Computed values

A (110) slab of cubic BP was studied in G0W0 from r2SCAN, with the vacuum from r2SCAN, where its electron affinity by G0W0 equals 4.29 eV and its ionisation energy by G0W0 at the most stable face equals 6.44 eV.
Within G0W0 from r2SCAN, with the vacuum from r2SCAN, a (100) slab of wurtzite-derived ZnSiN2 is found to have an electron affinity by G0W0 of 2.36 eV and an ionisation energy by G0W0 at the most stable face of 7.60 eV.
Within G0W0 from r2SCAN, with the vacuum from r2SCAN, a (010) slab of ZnNa2SiO4 (space group Pc, no. 7) is found to have an electron affinity by G0W0 of 1.30 eV and an ionisation energy by G0W0 at the most stable face of 7.81 eV.
Within G0W0 from r2SCAN, with the vacuum from r2SCAN, a (110) slab of BaLaH5 (barium lanthanum hydride) (space group I41md, no. 109) (remark: a learned potential puts a cut that couldn't be used 0.11 J/m² lower; the crystal distorts in a learned potential) is found to have an electron affinity by G0W0 of 1.91 eV and an ionisation energy by G0W0 at the most stable face of 4.94 eV.
A (011) slab of MgGaH5 (magnesium gallium hydride) (space group Pnma, no. 62) was studied in G0W0 from r2SCAN, with the vacuum from r2SCAN (remark: about 0.5 eV less on a face of like energy), where its electron affinity by G0W0 equals 2.35 eV and its ionisation energy by G0W0 at the most stable face equals 8.85 eV.
A (0001) slab of palmierite-type Ba3P2O8 was studied in G0W0 from r2SCAN, with the vacuum from r2SCAN, where its electron affinity by G0W0 equals -2.10 eV and its ionisation energy by G0W0 at the most stable face equals 6.18 eV.